DFT results

ordered Ta0.75Nb0.25P (C2) by DFT (r2SCAN) => formation energy from the elements -1.04 eV atom⁻¹
SnSi2CGe2 (P3m1) by DFT (r2SCAN) (remark: doubtful: it includes the strain energy of another functional's geometry) => formation energy from the elements 0.27 eV atom⁻¹
AuAlTe2 (R3m) by SevenNet-0 (machine-learned potential) => formation energy from the elements -0.30 eV atom⁻¹
ordered HfPtSe3.5S0.5, two-dimensional (2D) nanosheet by PW91 (remark: doubtful: it includes the strain energy of another functional's geometry) => formation energy from the elements -0.82 eV atom⁻¹
ordered InAs0.25P0.25Sb0.5 (Pm) by MS2 (remark: doubtful: it includes the strain energy of another functional's geometry) => formation energy from the elements -0.13 eV atom⁻¹
Ba6Sr6Pb4SO3 (Fmm2) by SevenNet-0 (machine-learned potential) => formation energy from the elements -1.35 eV atom⁻¹
Mo3Se5Te (Cm) by r²SCAN+D3(BJ) => formation energy from the elements -0.67 eV atom⁻¹
ordered NiSe0.5S0.5 (P-6m2) by SevenNet-0 (machine-learned potential) => formation energy from the elements -0.26 eV atom⁻¹
ordered Ga0.2Al0.8N (R3m) by SevenNet-0+D3(BJ) (machine-learned potential) => formation energy from the elements -1.35 eV atom⁻¹
ordered In2.5Al0.5NSb2 (Pm) by DFT (r2SCAN) => formation energy from the elements 0.01 eV atom⁻¹
In3P2Sb (P3m1) by DFT-PBEsol => formation energy from the elements -0.11 eV atom⁻¹
ordered PbMo0.5W0.5O4 (I-4) by rSCAN (remark: doubtful: it includes the strain energy of another functional's geometry) => formation energy from the elements -2.06 eV atom⁻¹